DFT results

* Au<sub>3</sub>Ag (I4/mmm, no. 139): vdW-DF3-opt2 electronic DOS in a window of about ±0.2 eV centered on the Fermi energy 0.277 states/eV per atom, mean Fermi velocity ⟨v<sub>F</sub>⟩ 12.14 10⁵ m/s
* HfNi<sub>2</sub>Ga (Fm-3m, no. 225): HSEsol electronic DOS in a window of about ±0.2 eV centered on the Fermi energy 0.508 states/eV per atom, mean Fermi velocity ⟨v<sub>F</sub>⟩ 4.412 10⁵ m/s
* VCu<sub>2</sub> (Cmcm, no. 63): PBEsol+SOC electronic DOS in a window of about ±0.2 eV centered on the Fermi energy 0.850 states/eV per atom
* Sr2CuZnO4 (P4/mmm), +2% biaxial strain in the (001) plane, other dimensions held: r²SCAN electronic DOS in a window of about ±0.2 eV centered on the Fermi energy 0.091 states/eV per atom, E<sub>strain</sub> 8.674 meV per atom, average in-plane stress (tensile positive) 4.166 GPa
* NbW<sub>3</sub>CN<sub>3</sub> (Pmm2, no. 25): r²SCAN-L electronic DOS in a window of about ±0.2 eV centered on the Fermi energy 0.409 states/eV per atom
* Cu2Pt3 (P-3m1): HSE06 electronic DOS in a window of about ±0.2 eV centered on the Fermi energy 0.649 states/eV per atom
* Cu<sub>3</sub>In<sub>2</sub>Te<sub>2</sub> (R-3m, no. 166): LDA electronic DOS in a window of about ±0.2 eV centered on the Fermi energy 0.228 states/eV per atom
* B19 TiPt, +1% biaxial strain in the (001) plane: PBEsol electronic DOS in a window of about ±0.2 eV centered on the Fermi energy 1.020 states/eV per atom, mean Fermi velocity ⟨v<sub>F</sub>⟩ 3.336 10⁵ m/s, E<sub>strain</sub> 3.860 meV per atom, average in-plane stress (tensile positive) 3.848 GPa
* Rb<sub>2</sub>HgF<sub>5</sub> (P4/mmm, no. 123), on the lattice of Cs2HgF5: r²SCAN+SOC electronic DOS in a window of about ±0.2 eV centered on the Fermi energy 0.764 states/eV per atom
* MnOsAl (P4/nmm, no. 129), +2% uniaxial strain along [100]: r²SCAN electronic DOS in a window of about ±0.2 eV centered on the Fermi energy 0.818 states/eV per atom, E<sub>strain</sub> 4.103 meV per atom, uniaxial normal stress (compression negative) 5.188 GPa
* RuPt (P-6m2): OFR2 electronic DOS in a window of about ±0.2 eV centered on the Fermi energy 1.367 states/eV per atom, mean Fermi velocity ⟨v<sub>F</sub>⟩ 3.641 10⁵ m/s, direction-averaged Drude plasma frequency 6.707 eV, intraband plasma energy for polarisation parallel to the basal plane 6.790 eV, c-axis Drude plasma frequency 6.539 eV, orientation-averaged ρλ product 5.221 10⁻¹⁶ Ω m²
* AuAg<sub>2</sub>Zn (P4/mmm, no. 123), on the lattice of AuCu2Zn: LDA electronic DOS in a window of about ±0.2 eV centered on the Fermi energy 0.268 states/eV per atom, mean Fermi velocity ⟨v<sub>F</sub>⟩ 10.13 10⁵ m/s
* V<sub>3</sub>Ag (Cmmm, no. 65), on the lattice of V3Zn: SCAN electronic DOS in a window of about ±0.2 eV centered on the Fermi energy 0.852 states/eV per atom, mean Fermi velocity ⟨v<sub>F</sub>⟩ 3.377 10⁵ m/s
* Os<sub>3</sub>As<sub>2</sub> (P-3m1, no. 164), +1.5% shear strain between [0001] and [11-20]: PBEsol electronic DOS in a window of about ±0.2 eV centered on the Fermi energy 0.706 states/eV per atom, E<sub>strain</sub> 1.014 meV per atom, shear stress 1.385 GPa
* LaNi<sub>2</sub>P<sub>2</sub> (I4/mmm, no. 139), at 6 GPa: r²SCAN electronic DOS in a window of about ±0.2 eV centered on the Fermi energy 0.351 states/eV per atom
* Rh<sub>5</sub>Pd (P4/mmm, no. 123): HSE12s+SOC electronic DOS in a window of about ±0.2 eV centered on the Fermi energy 0.944 states/eV per atom
* Cd1 In2 La1 Zn1 (#119): r²SCAN+SOC electronic DOS in a window of about ±0.2 eV centered on the Fermi energy 0.266 states/eV per atom
* La<sub>3</sub>Zn (P4/mmm, no. 123): LDA electronic DOS in a window of about ±0.2 eV centered on the Fermi energy 1.295 states/eV per atom, mean Fermi velocity ⟨v<sub>F</sub>⟩ 3.283 10⁵ m/s
* SrAgCuZn (R3m, no. 160): PBEsol electronic DOS in a window of about ±0.2 eV centered on the Fermi energy 0.439 states/eV per atom, mean Fermi velocity ⟨v<sub>F</sub>⟩ 7.529 10⁵ m/s, polycrystalline shear modulus in the Voigt-Reuss-Hill approximation 22.42 GPa, polycrystalline Young's modulus (Hill) 58.57 GPa, C<sub>11</sub> 105.0 GPa, C<sub>12</sub> 46.50 GPa
* Si3C2Ge (I-4m2), +1.5% biaxial strain in the (100) plane: PBEsol electronic DOS in a window of about ±0.2 eV centered on the Fermi energy 0.192 states/eV per atom, direction-averaged Drude plasma frequency 4.731 eV, orientation-averaged ρλ product 18.76 10⁻¹⁶ Ω m², E<sub>strain</sub> 5.601 meV per atom, average in-plane stress (tensile positive) 3.576 GPa
* YPd<sub>2</sub>P<sub>2</sub> (P4/mmm, no. 123): LDA electronic DOS in a window of about ±0.2 eV centered on the Fermi energy 0.420 states/eV per atom
* ZrTaAs2 (P-6m2): LDA electronic DOS in a window of about ±0.2 eV centered on the Fermi energy 0.529 states/eV per atom
* BaRh<sub>2</sub>GeAs (I4mm, no. 107), -1.5% biaxial strain in the (001) plane: LDA electronic DOS in a window of about ±0.2 eV centered on the Fermi energy 0.444 states/eV per atom
* Pd<sub>8</sub>Te (I4/mmm, no. 139), +2% uniaxial strain along [001], other dimensions held: PBEsol electronic DOS in a window of about ±0.2 eV centered on the Fermi energy 1.058 states/eV per atom, E<sub>strain</sub> 4.016 meV per atom, uniaxial normal stress (compression negative) 4.122 GPa
* TiIrRhIn (I-4m2), +0.5% biaxial strain in the (001) plane: r²SCAN electronic DOS in a window of about ±0.2 eV centered on the Fermi energy 0.287 states/eV per atom, mean Fermi velocity ⟨v<sub>F</sub>⟩ 6.379 10⁵ m/s, E<sub>strain</sub> 0.636 meV per atom, average in-plane stress (tensile positive) 1.405 GPa
* Au<sub>2</sub>AgIn<sub>2</sub>Sn (P-4m2, no. 115), -2.25% biaxial strain in the (001) plane, other dimensions held: HSE12s electronic DOS in a window of about ±0.2 eV centered on the Fermi energy 0.279 states/eV per atom, average in-plane stress (tensile positive) -4.170 GPa
* Zr<sub>2</sub>P<sub>2</sub>O (C2/m, no. 12), -3% biaxial strain in the (100) plane, other dimensions held: r²SCAN+SOC electronic DOS in a window of about ±0.2 eV centered on the Fermi energy 0.145 states/eV per atom, E<sub>strain</sub> 29.73 meV per atom, average in-plane stress (tensile positive) -9.026 GPa
* HfAuCuIn (F-43m, no. 216): r²SCAN electronic DOS in a window of about ±0.2 eV centered on the Fermi energy 0.312 states/eV per atom, mean Fermi velocity ⟨v<sub>F</sub>⟩ 7.636 10⁵ m/s, direction-averaged Drude plasma frequency 5.434 eV, orientation-averaged ρλ product 13.84 10⁻¹⁶ Ω m²
* NbGa (Cmcm, no. 63): PBEsol electronic DOS in a window of about ±0.2 eV centered on the Fermi energy 0.265 states/eV per atom, mean Fermi velocity ⟨v<sub>F</sub>⟩ 4.519 10⁵ m/s, polycrystalline shear modulus in the Voigt-Reuss-Hill approximation 80.69 GPa, polycrystalline Young's modulus (Hill) 209.2 GPa, ν (Hill average) 0.296, longitudinal acoustic velocity (polycrystalline average) 5.774 km s⁻¹
* ZrAl<sub>2</sub> (P6/mmm, no. 191), -1.5% uniaxial strain along [1-100]: PBEsol electronic DOS in a window of about ±0.2 eV centered on the Fermi energy 0.387 states/eV per atom, mean Fermi velocity ⟨v<sub>F</sub>⟩ 6.302 10⁵ m/s, E<sub>strain</sub> 2.191 meV per atom, uniaxial normal stress (compression negative) -2.794 GPa
* Sc3Rh3Ge2Si (P-62m): LDA electronic DOS in a window of about ±0.2 eV centered on the Fermi energy 0.394 states/eV per atom
* LaYOs<sub>4</sub> (F-43m, no. 216): r²SCAN electronic DOS in a window of about ±0.2 eV centered on the Fermi energy 1.079 states/eV per atom, direction-averaged Drude plasma frequency 4.257 eV, orientation-averaged ρλ product 10.37 10⁻¹⁶ Ω m²